DFT results

Hg7Br4 (space group C2/m) / r2SCAN+D4 / volume 34.0 Å³ per atom